* Al(acac)Cl adsorbed on Al/Ru-terminated RuAl(110), acac: acetylacetonate: r2SCAN+rVV10//rev-vdW-DF2 (remark: the same calculation in rev-vdW-DF2 missed its lab check; the slab's lower magnetic state isn't used) ΔE_form, energy zero set by solid Al and CH₄, H₂O, HCl and H₂ gases 0.36 eV
* a Si vacancy near the interface of SiO2 on Si0.5Ge0.5(001) strained to Si, 0.9 Å into the Si0.5Ge0.5 from interface 1, at a site bonded to 1 Ge + 2 O + 1 Si, Fermi level at the VBM of Si0.5Ge0.5, against Si: r2SCAN meta-GGA (remark: one site in one model; the defect moves or rebonds away from this site; not checked against measurements) formation energy, charge state -1 1.06 eV
* CHCCCHO/Ir(100) adsorption system: RPBE//rev-vdW-DF2 (remark: the same calculation in rev-vdW-DF2 missed its lab check) energy of formation from CH₄(g), H₂O(g) and H₂(g) 6.22 eV
* adsorbed C₂H₅ on Rh(111) with preadsorbed I at 5.0 atoms/nm², slab area 1.01 × 10⁻¹⁴ cm² per cell: RPBE//rev-vdW-DF2 (remark: the same calculation in rev-vdW-DF2 missed its lab check on clean surfaces) formation energy referenced to gas-phase CH₄ and H₂ 2.56 eV, change in E_ads with respect to the pristine surface (positive = less strongly bound) 0.82 eV
* an O vacancy near the interface of HfO2/SiO2 on Si(001) (model 2), 0.6 Å into the amorphous SiO2 from interface 3, the second interface of SiO2 with HfO2, at a site bonded to 1 Hf + 1 Si, Fermi level at the VBM of Si, against O2 molecules: HISS (remark: one site in one model; a nearby site is lower; a lower state of another sort isn't counted; not checked against measurements) formation energy, charge state +2 5.87 eV
* interstitial H near the SiO₂/GaN(11̄00) interface, 1.9 Å into the amorphous SiO2 from interface 2, bonded to 1 O at charge +1, bonded to 1 Si at charge -1, Fermi level at the VBM of GaN, against H2 molecules: HSE06 hybrid DFT (remark: one site in one model; not checked against measurements) formation energy, charge state +1 -2.47 eV
* atomic O adsorbed on Mo(321) precovered with 5.4 I per nm², 1.11 nm² cell: RPBE//rev-vdW-DF2 (remark: the same calculation in rev-vdW-DF2 missed its lab check on clean surfaces) formation energy referenced to gas-phase H₂O and H₂ -0.74 eV, change in E_ads with respect to the pristine surface (positive = less strongly bound) 0.68 eV
* nitrogen vacancy near the Al₂SiO₅/GaN(0001) interface, 3.5 Å into the GaN from interface 2, the N face, (000-1), of GaN against Al2SiO5, at a site bonded to 4 Ga, Fermi level at the VBM of GaN, against N2 molecules: r2SCAN meta-GGA (remark: one site in one model; not converged with the cell's size; an unsure charge correction; not checked against measurements) formation energy, charge state +3 -0.09 eV, formation energy, charge state +2 0.90 eV